First-principles data

Compound  Space group  Functional  Reflectance at 450 nm [%]  Reflectance at 550 nm [%]  Reflectance at 633 nm [%]  Reflectance at 650 nm [%]
Sc$_2$NiIr  P4/mmm  DFT (r2SCAN)  32  38  49  53
Mg$_3$Ga$_3$Al  C2/m  DFT (r2SCAN)  75  69  62  61
La4Bi2AsP  P2/m  r²SCAN+rVV10  38  33  31  32
Ni$_3$Te$_2$  C2/m  r²SCAN+rVV10  38  41  44  43
MgIrAs  P$\bar{6}$2m  DFT (r2SCAN)  35  45  51  52
MgZrTi2N  P4/mmm  DFT (r2SCAN)  48  52  51  52
Ni$_4$Ge$_3$Te  Pmm2  DFT (r2SCAN)  42  55  61  61
Sc$_2$Ru$_3$Ga$_2$  C2/m  DFT (r2SCAN)  48  53  57  58
La$_5$MgAl$_4$  P4/mmm  DFT (r2SCAN)  67  58  59  60
YAgAu2Zn2  P-3m1  DFT (r2SCAN)  53  68  69  70
Ba$_3$Au$_2$  R$\bar{3}$c  DFT (r2SCAN)  59  62  67  68
LaMg2  P63/mmc  DFT (r2SCAN)  62  69  69  68
BaLaZn$_{10}$  Pmmm  DFT (r2SCAN)  65  66  62  61
Hf$_2$ZrInN  P4/mmm  DFT (r2SCAN)  56  50  41  41
Na2Po5  C2/m  r²SCAN+rVV10  55  56  57  57
ZrNb$_2$Ru$_3$  Cmmm  DFT (r2SCAN)  59  56  53  52